Calculated properties

Fe<sub>2</sub>Ge in I4/mmm, (1 0 0) surface, 7.6 Å thick film by DFT-HSE06 -> workfunction 3.8 eV
WAlN2 in P3m1, (11-20) surface, 7.5 Å film by optB88-vdW -> workfunction 4.0 eV